Simulation summary

Crystal	Symmetry	Functional	Result
LaRhZn	P-62m, no. 189	r2SCAN meta-GGA	calculated band gap 0.00 eV
B4Ga3Pt9	P-62c, no. 190	r2SCAN meta-GGA	distance between the nearest platinum and boron atoms 2.15 angstrom; distance between the nearest platinum and gallium atoms 2.50 angstrom
Ir3MgP2	C2/m, no. 12	r2SCAN meta-GGA	color coordinate L* 74; redness (a*) 1; colour coordinate b* 2; CIE 1976 a,b chroma 3
GaNiZn2	P6_3/mmc, no. 194	r2SCAN meta-GGA	average interband ε₂ between 800 and 2500 nm 11
α-Ba2F8Zr	-	r2SCAN meta-GGA	energy above hull (E_hull) 0.0 meV/atom; cohesive energy 5.74 eV atom⁻¹; crystal density 5.31 g/cm3
GeNi2PSr	I4mm, no. 107	r2SCAN meta-GGA	absolute value of the nuclear quadrupole coupling constant of nickel 5.95 MHz; Ni NQR frequency ν_NQR (highest line) 3.21 MHz; germanium electric field gradient (V_zz) 10.7 ×10²¹ V/m²; η of the EFG at Ge 0.00; absolute value of the nuclear quadrupole coupling constant of germanium 50.6 MHz; Ge NQR frequency ν_NQR (highest line) 8.43 MHz
Rb2Zn3Se4	Ibam	r2SCAN+rVV10	rubidium 4p occupation number per atom 6.0; centroid of the occupied Rb 4p PDOS (E_VBM = 0) -10.64 eV; zinc 3d occupation number per atom 10; centroid of the occupied Zn 3d PDOS (E_VBM = 0) -6.15 eV; selenium 4p occupation number per atom 5.2; centroid of the occupied Se 4p PDOS (E_VBM = 0) -1.79 eV
HoCrTeO6	P-31c	r2SCAN+U	Cr spin moment magnitude (with SOC, without 4f moments) 2.43 Bohr magnetons
CuVF6	P-1	r2SCAN meta-GGA	dE_g/dP -25.2 meV/GPa; calculated volume deformation potential of the band gap a_V 0.62 eV; calculated slope of the minimum direct gap vs. ln(V/V_0) 0.56 eV; volume dependence of the magnetic moment, ∂ln m/∂ln V -0.07; bulk modulus (K) 24.4 GPa
ordered Zr1.5Ti0.5Cu	P4/mmm, no. 123	r2SCAN meta-GGA	interband ε_2 at 0.5 eV 80; interband ε_2 at 0.75 eV 51; interband ε_2 at 1 eV 46; interband ε_2 at 1.25 eV 34; interband ε_2 at 1.5 eV 31; interband ε_2 at 2 eV 18
Al2Nb2Zr	P4/mbm, no. 127	r2SCAN meta-GGA	average QTAIM atomic volume of Zr 16.6 Å³; average QTAIM atomic volume of Nb 20.4 Å³; average QTAIM atomic volume of Al 16.6 Å³
In2KRbTe4	I422, no. 97	r2SCAN+rVV10	mean Bader charge on rubidium atoms 0.77 e; mean Bader charge on potassium atoms 0.81 e; mean Bader charge on indium atoms 0.83 e; mean Bader charge on tellurium atoms -0.81 e